At the r2SCAN+U level, Mg6CoMnO8 (P4/mmm) shows a modulus of elasticity in shear of 115 GPa, an elastic modulus of 282 GPa, a Poisson's ratio of 0.22, a ρ of 4.20 g cm⁻³, a bulk modulus (K) of 169 GPa and a Ranganathan–Ostoja-Starzewski anisotropy index of 0.14.
At the r2SCAN+rVV10 level, CsRb$_{3}$Cu$_{2}$As$_{2}$ (No. 6) shows a modulus of elasticity in shear of 8.3 GPa, an elastic modulus of 22.1 GPa, a Poisson's ratio of 0.33, a ρ of 4.45 g cm⁻³, a bulk modulus (K) of 21.5 GPa and a Ranganathan–Ostoja-Starzewski anisotropy index of 4.0.
According to r²SCAN, TaCoIrAl (No. 216) has a modulus of elasticity in shear of 102 GPa, an elastic modulus of 266 GPa, a Poisson's ratio of 0.31, a ρ of 13.3 g cm⁻³, a bulk modulus (K) of 236 GPa and a Ranganathan–Ostoja-Starzewski anisotropy index of 1.0.
At the r²SCAN level, BaInAl (No. 12) shows a modulus of elasticity in shear of 28.3 GPa, an elastic modulus of 67.5 GPa, a Poisson's ratio of 0.19, a ρ of 5.16 g cm⁻³, a bulk modulus (K) of 35.9 GPa and a Ranganathan–Ostoja-Starzewski anisotropy index of 0.53.
According to r²SCAN, V$_{4}$MoFe$_{3}$ (No. 47) has a modulus of elasticity in shear of 88.3 GPa, an elastic modulus of 218 GPa, a Poisson's ratio of 0.23, a ρ of 7.39 g cm⁻³, a bulk modulus (K) of 135 GPa and a Ranganathan–Ostoja-Starzewski anisotropy index of 0.03.
At the r2SCAN+U level, CoPtTeO$_{6}$ (No. 102) shows a modulus of elasticity in shear of 87.9 GPa, an elastic modulus of 232 GPa, a Poisson's ratio of 0.32, a ρ of 8.05 g cm⁻³, a bulk modulus (K) of 208 GPa and a Ranganathan–Ostoja-Starzewski anisotropy index of 3.0.
According to r2SCAN+rVV10, Y$_{6}$Te$_{2}$S (No. 12) has a modulus of elasticity in shear of 36.0 GPa, an elastic modulus of 91.0 GPa, a Poisson's ratio of 0.26, a ρ of 5.57 g cm⁻³, a bulk modulus (K) of 63.7 GPa and a Ranganathan–Ostoja-Starzewski anisotropy index of 1.1.
At the r²SCAN level, Ca3Mn3N5 (P-1) shows a modulus of elasticity in shear of 47.9 GPa, an elastic modulus of 125 GPa, a Poisson's ratio of 0.30, a ρ of 4.01 g cm⁻³, a bulk modulus (K) of 102 GPa and a Ranganathan–Ostoja-Starzewski anisotropy index of 0.77.
According to r²SCAN, La$_{2}$PdO$_{5}$ (No. 87) has a modulus of elasticity in shear of 53.5 GPa, an elastic modulus of 141 GPa, a Poisson's ratio of 0.32, a ρ of 6.39 g cm⁻³, a bulk modulus (K) of 125 GPa and a Ranganathan–Ostoja-Starzewski anisotropy index of 0.38.
According to r²SCAN, CaMg$_{2}$Zn$_{2}$Ga$_{2}$ (No. 166) has a modulus of elasticity in shear of 44.3 GPa, an elastic modulus of 104 GPa, a Poisson's ratio of 0.18, a ρ of 4.25 g cm⁻³, a bulk modulus (K) of 52.3 GPa and a Ranganathan–Ostoja-Starzewski anisotropy index of 0.35.
At the r²SCAN level, Zr$_{2}$VFe$_{3}$ (No. 166) shows a modulus of elasticity in shear of 71.6 GPa, an elastic modulus of 180 GPa, a Poisson's ratio of 0.25, a ρ of 7.22 g cm⁻³, a bulk modulus (K) of 121 GPa and a Ranganathan–Ostoja-Starzewski anisotropy index of 0.12.
At the r²SCAN level, VMoNi$_{2}$ (No. 123) shows a modulus of elasticity in shear of 99.6 GPa, an elastic modulus of 262 GPa, a Poisson's ratio of 0.32, a ρ of 8.97 g cm⁻³, a bulk modulus (K) of 241 GPa and a Ranganathan–Ostoja-Starzewski anisotropy index of 2.6.
According to r²SCAN, Y$_{2}$IrSi (No. 38) has a modulus of elasticity in shear of 31.8 GPa, an elastic modulus of 86.2 GPa, a Poisson's ratio of 0.35, a ρ of 7.52 g cm⁻³, a bulk modulus (K) of 97.4 GPa and a Ranganathan–Ostoja-Starzewski anisotropy index of 1.0.
According to r²SCAN, TaNb6Mo2 (C2/m) has a modulus of elasticity in shear of 41.8 GPa, an elastic modulus of 117 GPa, a Poisson's ratio of 0.40, a ρ of 9.86 g cm⁻³, a bulk modulus (K) of 195 GPa and a Ranganathan–Ostoja-Starzewski anisotropy index of 1.3.
According to r²SCAN, K$_{6}$InF$_{12}$ (No. 148) has a modulus of elasticity in shear of 10.4 GPa, an elastic modulus of 27.8 GPa, a Poisson's ratio of 0.34, a ρ of 2.65 g cm⁻³, a bulk modulus (K) of 28.1 GPa and a Ranganathan–Ostoja-Starzewski anisotropy index of 0.29.
According to r2SCAN+rVV10, EuAu$_{3}$(CN)$_{6}$·3H$_{2}$O (No. 193) has a modulus of elasticity in shear of 11.0 GPa, an elastic modulus of 30.3 GPa, a Poisson's ratio of 0.38, a ρ of 4.86 g cm⁻³, a bulk modulus (K) of 29.4 GPa and a Ranganathan–Ostoja-Starzewski anisotropy index of 9.5.
At the r²SCAN level, CaPdGe (No. 44) shows a modulus of elasticity in shear of 38.0 GPa, an elastic modulus of 99.0 GPa, a Poisson's ratio of 0.30, a ρ of 6.11 g cm⁻³, a bulk modulus (K) of 81.9 GPa and a Ranganathan–Ostoja-Starzewski anisotropy index of 0.26.
According to r2SCAN+rVV10, ScCl$_{3}$·6H$_{2}$O (No. 14) has a modulus of elasticity in shear of 8.2 GPa, an elastic modulus of 21.6 GPa, a Poisson's ratio of 0.31, a ρ of 1.78 g cm⁻³, a bulk modulus (K) of 18.8 GPa and a Ranganathan–Ostoja-Starzewski anisotropy index of 0.51.
According to r²SCAN, YGa$_{2}$Sb (No. 123) has a modulus of elasticity in shear of 34.4 GPa, an elastic modulus of 88.0 GPa, a Poisson's ratio of 0.28, a ρ of 6.62 g cm⁻³, a bulk modulus (K) of 66.2 GPa and a Ranganathan–Ostoja-Starzewski anisotropy index of 0.25.
According to r²SCAN, HfPdSb (Pnma) has a modulus of elasticity in shear of 25.7 GPa, an elastic modulus of 72.7 GPa, a Poisson's ratio of 0.41, a ρ of 11.6 g cm⁻³, a bulk modulus (K) of 141 GPa and a Ranganathan–Ostoja-Starzewski anisotropy index of 1.8.
According to r²SCAN, Zr$_{6}$MnAl$_{2}$ (No. 189) has a modulus of elasticity in shear of 46.2 GPa, an elastic modulus of 118 GPa, a Poisson's ratio of 0.28, a ρ of 5.85 g cm⁻³, a bulk modulus (K) of 87.0 GPa and a Ranganathan–Ostoja-Starzewski anisotropy index of 0.33.
According to r²SCAN, La$_{5}$Ru$_{19}$P$_{12}$ (No. 189) has a modulus of elasticity in shear of 90.8 GPa, an elastic modulus of 238 GPa, a Poisson's ratio of 0.31, a ρ of 8.92 g cm⁻³, a bulk modulus (K) of 206 GPa and a Ranganathan–Ostoja-Starzewski anisotropy index of 0.28.
According to r2SCAN+rVV10, CaAl2Si2-type BaCd2As2 (P-3m1) has a modulus of elasticity in shear of 30.4 GPa, an elastic modulus of 76.5 GPa, a Poisson's ratio of 0.26, a ρ of 6.25 g cm⁻³, a bulk modulus (K) of 52.8 GPa and a Ranganathan–Ostoja-Starzewski anisotropy index of 0.22.
At the r²SCAN level, Ca$_{2}$TaN$_{3}$ (No. 36) shows a modulus of elasticity in shear of 67.0 GPa, an elastic modulus of 170 GPa, a Poisson's ratio of 0.27, a ρ of 5.89 g cm⁻³, a bulk modulus (K) of 120 GPa and a Ranganathan–Ostoja-Starzewski anisotropy index of 0.75.